DFT results

## Bi1 I6 In1 Na2 (space group R3)
PET-OMAD-S (machine-learned potential) results
arithmetic mean of the Voigt and Reuss shear moduli: 3.93 GPa
Hill Young's modulus EH: 10.75 GPa
elastic tensor component C11: 17.53 GPa
elastic tensor component C12: 10.76 GPa
elastic tensor component C13: 11.78 GPa
elastic tensor component C33: 17.89 GPa

## Zn6S2SeTe3 (space group P3m1)
PET-OMat-S (machine-learned potential) results
arithmetic mean of the Voigt and Reuss shear moduli: 23.66 GPa
Hill Young's modulus EH: 61.25 GPa
elastic tensor component C11: 85.98 GPa
elastic tensor component C12: 32.51 GPa
elastic tensor component C13: 28.19 GPa
elastic tensor component C33: 97.58 GPa

## Ti1 Zn1 Zr1 (space group P4/mmm)
SevenNet-l3i5 (machine-learned potential) results
arithmetic mean of the Voigt and Reuss shear moduli: 32.63 GPa
Hill Young's modulus EH: 88.44 GPa
elastic tensor component C11: 133.8 GPa
elastic tensor component C12: 87.69 GPa
elastic tensor component C13: 89.78 GPa
elastic tensor component C33: 116.2 GPa

## Nb1 Pd6 Sn1 (space group P4/mmm)
MACE-MPA-0 (machine-learned potential) results
arithmetic mean of the Voigt and Reuss shear moduli: 68.97 GPa
Hill Young's modulus EH: 180.9 GPa
elastic tensor component C11: 244.5 GPa
elastic tensor component C12: 120.4 GPa
elastic tensor component C13: 122.2 GPa
elastic tensor component C33: 224.5 GPa

## Cu1 K1 Mg1 Se2 (space group P2/c)
PET-OMat-S (machine-learned potential) results
arithmetic mean of the Voigt and Reuss shear moduli: 8.26 GPa
Hill Young's modulus EH: 21.70 GPa
polycrystalline Poisson's ratio ν (Hill average): 0.314
polycrystalline P-wave velocity: 2.954 km s⁻¹
transverse sound velocity vt of the polycrystalline aggregate: 1.538 km s⁻¹
Debye temperature derived from elastic moduli: 170.6 K

## Ga1 Li2 Sc1 Se4 (space group I-4)
MACE-MPA-0 (machine-learned potential) results
arithmetic mean of the Voigt and Reuss shear moduli: 12.87 GPa
Hill Young's modulus EH: 33.62 GPa
elastic tensor component C11: 38.58 GPa
elastic tensor component C12: 19.89 GPa
elastic tensor component C13: 25.49 GPa
elastic tensor component C33: 44.58 GPa

## As1 Ga7 N2 P4 (space group R3m)
PET-OMat-S (machine-learned potential) results
arithmetic mean of the Voigt and Reuss shear moduli: 47.18 GPa
Hill Young's modulus EH: 118.5 GPa
elastic tensor component C11: 143.2 GPa
elastic tensor component C12: 50.93 GPa
elastic tensor component C13: 38.87 GPa
elastic tensor component C33: 186.1 GPa

## Al1 Ga1 N1 P1 (space group P-4m2)
PET-OMAD-S (machine-learned potential) results
arithmetic mean of the Voigt and Reuss shear moduli: 63.22 GPa
Hill Young's modulus EH: 161.1 GPa
elastic tensor component C11: 224.7 GPa
elastic tensor component C12: 43.52 GPa
elastic tensor component C13: 91.02 GPa
elastic tensor component C33: 169.2 GPa

## Pt1 Ta5 (space group Cmmm)
EAM (force field) results
arithmetic mean of the Voigt and Reuss shear moduli: 61.05 GPa
Hill Young's modulus EH: 165.2 GPa
polycrystalline Poisson's ratio ν (Hill average): 0.353
polycrystalline P-wave velocity: 3.974 km s⁻¹
transverse sound velocity vt of the polycrystalline aggregate: 1.894 km s⁻¹
Debye temperature derived from elastic moduli: 242.5 K

## Ni1 Ru1 Zn1 Zr1 (space group Pmmm)
PET-OMat-S (machine-learned potential) results
arithmetic mean of the Voigt and Reuss shear moduli: 67.25 GPa
Hill Young's modulus EH: 177.3 GPa
polycrystalline Poisson's ratio ν (Hill average): 0.318
polycrystalline P-wave velocity: 5.337 km s⁻¹
transverse sound velocity vt of the polycrystalline aggregate: 2.755 km s⁻¹
Debye temperature derived from elastic moduli: 373.9 K

## Br5 Cl1 In1 Sr2 Tl1 (space group P1)
GGA-PBEsol results
arithmetic mean of the Voigt and Reuss shear moduli: 4.93 GPa
Hill Young's modulus EH: 13.60 GPa
highest zone-center phonon frequency of the computed cell: 203.9 1/cm
energy of mixing ΔE_mix (reference states: Sr2TlInBr6 and Sr2TlInCl6, both in space group R3): 0.598 meV/atom
polycrystalline Poisson's ratio ν (Hill average): 0.378
polycrystalline P-wave velocity: 2.450 km s⁻¹

## Mg2AuCu (space group P4/mmm)
PET-OMAD-S (machine-learned potential) results
arithmetic mean of the Voigt and Reuss shear moduli: 31.58 GPa
Hill Young's modulus EH: 83.63 GPa
elastic tensor component C11: 135.6 GPa
elastic tensor component C12: 25.93 GPa
elastic tensor component C13: 74.16 GPa
elastic tensor component C33: 94.33 GPa

## Ca1 Cl1 O1 (space group C2/m)
MACE-MPA-0+D3(BJ) (machine-learned potential) results
arithmetic mean of the Voigt and Reuss shear moduli: 20.34 GPa
Hill Young's modulus EH: 51.76 GPa
polycrystalline Poisson's ratio ν (Hill average): 0.273

## Ni1 Pt1 Si1 (space group P42/mmc)
MACE-MPA-0 (machine-learned potential) results
arithmetic mean of the Voigt and Reuss shear moduli: 51.87 GPa
Hill Young's modulus EH: 141.6 GPa
elastic tensor component C11: 243.8 GPa
elastic tensor component C12: 135.4 GPa
elastic tensor component C13: 143.4 GPa
elastic tensor component C33: 238.0 GPa

## pyrite-type SiN2
r²SCAN results
arithmetic mean of the Voigt and Reuss shear moduli: 369.4 GPa
Hill Young's modulus EH: 820.4 GPa
elastic tensor component C11: 774.1 GPa
elastic tensor component C12: 139.7 GPa
elastic tensor component C44: 408.9 GPa

## Ba1 Li2 Na2 P2 (space group R-3m)
PET-OMAD-S (machine-learned potential) results
arithmetic mean of the Voigt and Reuss shear moduli: 25.60 GPa
Hill Young's modulus EH: 61.46 GPa
elastic tensor component C11: 75.66 GPa
elastic tensor component C12: 18.87 GPa
elastic tensor component C13: 16.15 GPa
elastic tensor component C33: 57.16 GPa

## Cu1 Hf1 P2 (space group P4/nmm)
MACE-MPA-0 (machine-learned potential) results
arithmetic mean of the Voigt and Reuss shear moduli: 63.03 GPa
Hill Young's modulus EH: 161.8 GPa
elastic tensor component C11: 210.7 GPa
elastic tensor component C12: 104.8 GPa
elastic tensor component C13: 73.95 GPa
elastic tensor component C33: 198.1 GPa

## Ir2 Ti1 (space group Cmmm)
MACE-MPA-0 (machine-learned potential) results
arithmetic mean of the Voigt and Reuss shear moduli: 119.4 GPa
Hill Young's modulus EH: 313.1 GPa
polycrystalline Poisson's ratio ν (Hill average): 0.311
polycrystalline P-wave velocity: 5.183 km s⁻¹
transverse sound velocity vt of the polycrystalline aggregate: 2.714 km s⁻¹
Debye temperature derived from elastic moduli: 368.5 K

## Ga1 Ge1 K1 Se4 (space group I-4)
PET-OMAD-S+D3(BJ) (machine-learned potential) results
arithmetic mean of the Voigt and Reuss shear moduli: 10.03 GPa
Hill Young's modulus EH: 25.85 GPa
elastic tensor component C11: 42.03 GPa
elastic tensor component C12: 12.88 GPa
elastic tensor component C13: 12.98 GPa
elastic tensor component C33: 26.52 GPa

## ordered Ba1.5Sr0.5PbS4 (space group C2)
PET-OMat-S (machine-learned potential) results
arithmetic mean of the Voigt and Reuss shear moduli: 12.87 GPa
Hill Young's modulus EH: 33.32 GPa
polycrystalline Poisson's ratio ν (Hill average): 0.295
polycrystalline P-wave velocity: 3.149 km s⁻¹
transverse sound velocity vt of the polycrystalline aggregate: 1.699 km s⁻¹
Debye temperature derived from elastic moduli: 179.4 K

## Ti2TaAl3 (space group Cmmm)
PET-OMAD-S (machine-learned potential) results
arithmetic mean of the Voigt and Reuss shear moduli: 70.66 GPa
Hill Young's modulus EH: 177.0 GPa
polycrystalline Poisson's ratio ν (Hill average): 0.253
polycrystalline P-wave velocity: 5.854 km s⁻¹
transverse sound velocity vt of the polycrystalline aggregate: 3.369 km s⁻¹
Debye temperature derived from elastic moduli: 443.0 K

## La1 Rb2 S4 Sc1 (space group P-3m1)
GGA-PBEsol results
arithmetic mean of the Voigt and Reuss shear moduli: 24.67 GPa
Hill Young's modulus EH: 62.44 GPa
elastic tensor component C11: 77.40 GPa
elastic tensor component C12: 30.24 GPa
elastic tensor component C13: 26.23 GPa

## ordered ScTe0.5Se0.5 (space group R3m)
PET-OMat-S (machine-learned potential) results
arithmetic mean of the Voigt and Reuss shear moduli: 39.37 GPa
Hill Young's modulus EH: 99.82 GPa
total-energy difference E − E_P63/mmc: 33.36 meV/atom
polycrystalline Poisson's ratio ν (Hill average): 0.268
polycrystalline P-wave velocity: 4.802 km s⁻¹
transverse sound velocity vt of the polycrystalline aggregate: 2.705 km s⁻¹

## Be2 Cd2 Hg1 Te5 (space group R3m)
SevenNet-0+D3(BJ) (machine-learned potential) results
arithmetic mean of the Voigt and Reuss shear moduli: 9.86 GPa
Hill Young's modulus EH: 27.61 GPa
elastic tensor component C11: 57.08 GPa
elastic tensor component C12: 38.71 GPa
elastic tensor component C13: 34.31 GPa
elastic tensor component C33: 93.55 GPa

## Hg1 Se3 Zn2 (space group Imm2)
PET-OMAD-S+D3(BJ) (machine-learned potential) results
arithmetic mean of the Voigt and Reuss shear moduli: 22.48 GPa
Hill Young's modulus EH: 60.30 GPa
polycrystalline Poisson's ratio ν (Hill average): 0.341
polycrystalline P-wave velocity: 3.733 km s⁻¹
transverse sound velocity vt of the polycrystalline aggregate: 1.832 km s⁻¹
Debye temperature derived from elastic moduli: 213.9 K

## Pb1 Sn1 Ti2 Zr2 (space group I4mm)
MACE-MPA-0 (machine-learned potential) results
arithmetic mean of the Voigt and Reuss shear moduli: 48.66 GPa
Hill Young's modulus EH: 126.6 GPa
elastic tensor component C11: 128.8 GPa
elastic tensor component C12: 82.02 GPa
elastic tensor component C13: 91.32 GPa
elastic tensor component C33: 185.2 GPa

## Al1 As4 B3 Ga2 N2 (space group Cm)
PET-MAD-S 1.6 (machine-learned potential) results
arithmetic mean of the Voigt and Reuss shear moduli: 79.30 GPa
Hill Young's modulus EH: 193.7 GPa
highest zone-center phonon frequency of the computed cell: 911.5 1/cm
energy of mixing ΔE_mix (reference states: GaB2NAs2 and GaAl2NAs2, both in space group P3m1): 109.8 meV/atom
polycrystalline Poisson's ratio ν (Hill average): 0.222
polycrystalline P-wave velocity: 6.633 km s⁻¹

## Al2 Au1 Ni1 (space group P3m1)
SevenNet-l3i5 (machine-learned potential) results
arithmetic mean of the Voigt and Reuss shear moduli: 21.03 GPa
Hill Young's modulus EH: 59.85 GPa
elastic tensor component C11: 140.8 GPa
elastic tensor component C12: 114.2 GPa
elastic tensor component C13: 110.6 GPa
elastic tensor component C33: 243.6 GPa

## Sc3Tl2InSe6 (space group C2/m)
PET-MAD-S 1.6 (machine-learned potential) results
arithmetic mean of the Voigt and Reuss shear moduli: 27.95 GPa
Hill Young's modulus EH: 69.33 GPa
polycrystalline Poisson's ratio ν (Hill average): 0.240
polycrystalline P-wave velocity: 3.682 km s⁻¹
transverse sound velocity vt of the polycrystalline aggregate: 2.153 km s⁻¹
Debye temperature derived from elastic moduli: 240.0 K

## As1 In6 P3 Sb2 (space group P3m1)
PET-OMat-S (machine-learned potential) results
arithmetic mean of the Voigt and Reuss shear moduli: 22.01 GPa
Hill Young's modulus EH: 57.00 GPa
elastic tensor component C11: 77.96 GPa
elastic tensor component C12: 29.57 GPa
elastic tensor component C13: 28.51 GPa
elastic tensor component C33: 87.95 GPa

## ZrNbAs (space group I4/mmm)
PET-OMat-S (machine-learned potential) results
arithmetic mean of the Voigt and Reuss shear moduli: 47.78 GPa
Hill Young's modulus EH: 129.6 GPa
elastic tensor component C11: 171.2 GPa
elastic tensor component C12: 156.4 GPa
elastic tensor component C13: 106.0 GPa
elastic tensor component C33: 275.2 GPa

## Ca1 Pd2 Zr1 (space group P4/mmm)
HSE results
arithmetic mean of the Voigt and Reuss shear moduli: 32.48 GPa
Hill Young's modulus EH: 85.86 GPa
elastic tensor component C11: 138.7 GPa
elastic tensor component C12: 69.92 GPa
elastic tensor component C13: 45.42 GPa
elastic tensor component C33: 128.4 GPa